Calculated properties

At the r²SCAN+SOC level, a (110)-oriented surface of ordered Ba0.5Sr0.25Ca0.25 [F-43m, no. 216] (slab thickness = 9.9 Å) shows a work function Φ of 2.51 eV.
According to HSE, P incorporated on the Te sublattice (3-fold site) in silver indium zirconium telluride (AgInZrTe3) [P-1, no. 2] (1 of 18 replaced) (remark: doubtful: it includes the strain energy of another functional's geometry) has a substitutional energy of 0.83 eV.
At the mBEEF level, a neutral vacant Ba site in barium iron rhodium phosphide (BaFeRhP2) [I-4m2, no. 119] (25-atom host supercell, chemical potentials taken from the elemental phases) (remark: doubtful: it includes the strain energy of another functional's geometry) shows a defect formation energy of 2.33 eV.
At the HSE level, Hf incorporated on the Cu sublattice in wurtz-stannite CdCu2SiS4 (1 of 8 replaced) shows a calculated maximum gap around the Fermi energy of 1.130 eV, a calculated ε(lowest unoccupied) − ε(highest occupied) of 0.778 eV, a total magnetic moment per cell of 1 μB and a largest local spin magnetic moment μ_spin of 0.407 μB. Measurements on undoped CdCu2SiS4 (orthorhombic, Pmn21) find a band gap of 2.45 eV.
At the GGA-PBEsol level, Cd incorporated on the Ga sublattice in intermetallic Ba2Au6ZnGa [R-3m, no. 166] (1 of 4 replaced) shows a substitutional energy of 1.07 eV.
At the GGA-PBEsol level, intermetallic Au4AgSn [C2/m, no. 12] shows a volume of 17.8 Å^3/atom.
At the rev-vdW-DF2 level, InSiS3 [C2/m, no. 12] shows an enthalpy of formation of -0.64 eV atom⁻¹.
According to GGA-PBEsol, In incorporated on the Sr sublattice in Sr6GeO8 [Fm-3m, no. 225] (8.33% In doping) has a calculated maximum gap around the Fermi energy of 1.203 eV and a calculated ε(lowest unoccupied) − ε(highest occupied) of 0.000 eV.
At the r²SCAN level, Fe incorporated on the Co sublattice in L12-ordered Pt3Co (1 of 8 replaced) shows a substitutional energy of -0.57 eV.
At the r²SCAN level, titanium lead oxide (Ti8PbO9) [R3m, no. 160] (close dopant pair) shows a unit-cell edge length a of 8.910 angstrom, a lattice constant c of 17.09 angstrom and a closest separation of the Pb atom pair of 3.073 angstrom.
At the HSE level, Y incorporated on the Ba sublattice in barium strontium magnesium oxide (Ba2SrMgO) [P4/mmm, no. 123] (1 of 12 replaced) shows a substitutional energy of -0.40 eV.
At the sX-LDA level, 1T-NbS2 shows a N(E) within ~0.4 eV of EF of 0.457 states/eV per atom.
At the r²SCAN level, a (110)-oriented surface of In3As2Sb [Cmc21, no. 36] (slab thickness = 8.6 Å) shows a mean nearest-neighbor separation of 2.640 angstrom, a film thickness measured between the outermost atomic centers of 8.469 angstrom and a shortest interatomic distance d_min of 2.569 angstrom.
At the GGA-PBEsol level, Nb substituting for Mo in Sn2Mo2S7Te [Cm] (1 in 6) (remark: doubtful: the cell isn't fully relaxed) shows a substitutional energy of -0.97 eV.
At the r²SCAN level, rock-salt CoC shows a unit-cell edge length a of 3.982 angstrom, a density of 7.465 g cm⁻³, a mean nearest-neighbor separation of 1.991 angstrom and a mean interatomic distance between cobalt and its 6 nearest neighbouring atoms of 1.991 angstrom.
According to GGA-PBEsol, ordered Co5Mo0.5W0.5Si4 [I4/mmm, no. 139] has a density of 8.392 g cm⁻³, a mean nearest-neighbor separation of 2.380 angstrom, a unit-cell edge length a of 3.793 angstrom, a lattice constant c of 30.08 angstrom, a mean interatomic distance between tungsten and its 12 nearest neighbouring atoms of 2.668 angstrom and a mean interatomic distance between molybdenum and its 12 nearest neighbouring atoms of 2.668 angstrom.
According to GGA-PBEsol, Eu incorporated on the Sr sublattice in ordered Sr0.5Ca0.5AuSn [P-3m1, no. 164] (1 of 6 replaced) has a N(E) within ~0.4 eV of EF of 0.558 states/eV per atom, a spin polarisation in the vicinity of the Fermi level of 32.58 %, a total magnetic moment per cell of 6.887 μB and a largest local spin magnetic moment μ_spin of 6.833 μB.
According to GGA-PBEsol, a (10-10)-oriented surface of intermetallic Y2Fe3Al [P63/mmc, no. 194] (slab thickness = 4.5 Å) has a net magnetic moment μ of 0.89 μB per atom.
According to vdW-DF-C09, a (110)-oriented surface of CsCl-type CsH [Pm-3m, no. 221] (slab thickness = 10.5 Å) has an E_surf of 0.34 J m⁻².
According to r²SCAN, a neutral As antisite on the Sb site (site 3 of 3) in ordered In0.25Ga0.75As0.25Sb0.75 [Pmm2, no. 25] (32-atom host supercell, chemical potentials taken from the elemental phases) has a defect formation energy of -0.27 eV.
At the DD-r²SCANH level, CsO3Br [R3m, no. 160] shows a calculated maximum gap around the Fermi energy of 8.196 eV and a calculated ε(lowest unoccupied) − ε(highest occupied) of 8.196 eV.
At the LDA level, an ultrathin sheet of ordered Sb2Se1.5Te1.5 [Cm, no. 8] (1L) (remark: doubtful) shows an electron affinity (EA) of 4.78 eV.
At the HSE level, a (001)-oriented surface of yttrium telluride (Y2Te3) [Fddd, no. 70] (slab thickness = 6.4 Å) shows a calculated direct band gap of 1.852 eV.
According to BLYP, tetragonal MoBaO4 has a calculated maximum gap around the Fermi energy of 4.142 eV and a calculated ε(lowest unoccupied) − ε(highest occupied) of 4.142 eV. Experimentally, MoBaO4 (I41/a) has an optical gap of 4.5 eV (scheelite, powder, ball-milled 5 h at 500 rpm, crystallite size 24 nm, UV-Vis absorption).